Computed values

We ran r2SCAN on Al₂TeS (Fmmm, orthorhombic) (with the lattice vectors of In₂TeS) and found that its mean nearest-neighbour (NN) spacing is 2.702 Å and its Al-site bond distance averaged over the first neighbor shell is 3.277 Å.
When NiFe (C2/m, monoclinic) (+3% strain along [010], no Poisson relaxation) is calculated with PBE, the mean nearest-neighbour (NN) spacing is 2.519 Å, the shortest Fe–neighbor distance in the first coordination shell is 2.512 Å and the longest Fe bond length in the first coordination shell is 2.584 Å.
We ran PBEsol on InGaAsSb (Pmm2, orthorhombic) (-2.25% strain along [010], no Poisson relaxation) and found that its mean nearest-neighbour (NN) spacing is 2.563 Å, its shortest In–neighbor distance in the first coordination shell is 2.620 Å and its longest In bond length in the first coordination shell is 2.761 Å.
When a sheet of WHfTe4 is calculated with PBE, the mean nearest-neighbour (NN) spacing is 2.788 Å, the out-of-plane distance between the outermost atoms is 3.850 Å, the cell parameter a is 3.690 Å, the lattice constant b is 6.443 Å and the mean Hf-site bond distance (CN = 6) is 2.879 Å.
When La₄LuSc₃O₁₂ (P-1, triclinic) (+2% strain along [001], no Poisson relaxation) is calculated with r2SCAN, the mean nearest-neighbour (NN) spacing is 2.180 Å, the shortest La–neighbor distance in the first coordination shell is 2.385 Å and the longest La bond length in the first coordination shell is 3.054 Å.
We ran PBE on NiAs-type RhBi (P6₃/mmc, hexagonal) (with the lattice vectors of NiBi) and found that its mean nearest-neighbour (NN) spacing is 2.683 Å and its mean Rh-site bond distance (CN = 8) is 2.713 Å.
We ran LDA on a freestanding sheet of HfZrS₄ (strained +2% along both in-plane axes) and found that its mean nearest-neighbour (NN) spacing is 2.534 Å, its out-of-plane distance between the outermost atoms is 2.821 Å, its shortest Hf–neighbor distance in the first coordination shell is 2.527 Å and its longest Hf bond length in the first coordination shell is 2.535 Å.
We ran PBE on InGaSe₃ (R3c, rhombohedral) (with the lattice vectors of InGaS₃) and found that its mean nearest-neighbour (NN) spacing is 2.462 Å and its mean Se-site bond distance (CN = 4) is 2.589 Å.
We ran PBE on yttrium fluoride (Fm-3m, cubic) (with the lattice vectors of BiF₃) and found that its mean nearest-neighbour (NN) spacing is 2.503 Å and its mean Y-site bond distance (CN = 8) is 2.503 Å.
We ran PBEsol on YSc₂Al₃N₆ (C2/m, monoclinic) (remark: doubtful) and found that its mean nearest-neighbour (NN) spacing is 2.154 Å, its unit-cell parameter c is 6.205 Å, its angle between the a and c axes of the conventional cell is 108.5 deg and its mean Al-site bond distance (CN = 6) is 2.197 Å.
We ran PBE on Mn₂PAs (Pmc2₁, orthorhombic) (+1.5% biaxial (001) strain at constant perpendicular cell length) and found that its mean nearest-neighbour (NN) spacing is 2.315 Å, its shortest As–neighbor distance in the first coordination shell is 2.368 Å and its longest As bond length in the first coordination shell is 2.482 Å.
When NiBrI (R3m, rhombohedral) (+3% biaxial (0001) strain at constant perpendicular cell length) is calculated with PBE+D3(BJ), the mean nearest-neighbour (NN) spacing is 2.649 Å, the shortest I–neighbor distance in the first coordination shell is 2.696 Å and the longest I bond length in the first coordination shell is 2.696 Å.